Simulation summary

Crystal	Space group	Case	Theory	Result
V6PdSi	Pm-3	-	r²SCAN	ω_p 3.12 eV; root-mean-square Fermi velocity 2.03 ×10⁵ m/s; ρ·λ 11.2 ×10⁻¹⁶ Ω m²; degree of transport spin polarisation -12 %
Ga3ZnAu4Sr2	P-4m2	-	r²SCAN	imaginary dielectric function ε_2 (interband only) at 0.5 eV 72; imaginary dielectric function ε_2 (interband only) at 0.75 eV 31; imaginary dielectric function ε_2 (interband only) at 1 eV 28; imaginary dielectric function ε_2 (interband only) at 1.25 eV 30; imaginary dielectric function ε_2 (interband only) at 1.5 eV 26; imaginary dielectric function ε_2 (interband only) at 2 eV 20
MgY3Sr3Te8	R-3m	-	r2SCAN+rVV10	calculated bandgap 0.0 eV
Ni5B2P	I4/mcm	-	r²SCAN	Fermi-level DOS projected onto Ni 3d orbitals (per eV per Ni atom) 0.49; Fermi-level DOS projected onto B 2p orbitals (per eV per B atom) 0.26; Fermi-level DOS projected onto P 3p orbitals (per eV per P atom) 0.24
CuP4S3Br	Cmce	-	r2SCAN+rVV10	mean Bader basin volume V_Bader of Cu 14.2 Å3; mean Bader basin volume V_Bader of P 19.3 Å3; mean Bader basin volume V_Bader of S 28.0 Å3; mean Bader basin volume V_Bader of Br 33.5 Å3
PuLa2Na3Te6	C2/m	-	HSE06	calculated bandgap 1.9 eV
AgK2CsCl4	Cmcm	-	r2SCAN+rVV10	nearest-neighbour Ag–Cl distance 2.56 Å; nearest-neighbour K–Cl distance 3.04 Å; nearest-neighbour Cs–Cl distance 3.47 Å
GaPt4Si3	Pm	-	r²SCAN	ratio of absorption cross-section to particle volume for a small sphere suspended in water at wavelengths of 400 to 700 nm 9.6 μm²/μm³; ratio of absorption cross-section to particle volume for a small sphere suspended in water at wavelengths of 700 to 1350 nm 6.5 μm²/μm³
AgInB2F8	P-3	-	r²SCAN	principal EFG component V_zz at the B site 0.097 ×10²¹ V/m²; quadrupole asymmetry parameter for boron 0.00; absolute value of eQV_zz/h at the boron nucleus 0.095 MHz; highest nuclear quadrupole resonance frequency of boron 0.048 MHz
Ir3NiSb8	P2/m	-	r²SCAN	mean Bader basin volume V_Bader of Ni 14.3 Å3; mean Bader basin volume V_Bader of Ir 22.1 Å3; mean Bader basin volume V_Bader of Sb 23.5 Å3
hexagonal Ge2Sb2Te5	P-3m1	-	r2SCAN+rVV10	principal EFG component V_zz at the Ge site -1.98 ×10²¹ V/m²; quadrupole asymmetry parameter for germanium 0.00; absolute value of eQV_zz/h at the germanium nucleus 9.39 MHz; highest nuclear quadrupole resonance frequency of germanium 1.57 MHz; principal EFG component V_zz at the Sb site 2.86 ×10²¹ V/m²; quadrupole asymmetry parameter for antimony 0.00
Sn2Ba	I4_1/amd	119Sn Mössbauer spectrum	r²SCAN	Sn Mössbauer shift δ (w.r.t. CaSnO3 or SnO2) 2.19 mm/s; ΔE_Q(Sn) 1.42 mm/s; principal EFG component V_zz at the Sn site -15.8 ×10²¹ V/m²; quadrupole asymmetry parameter for tin 0.72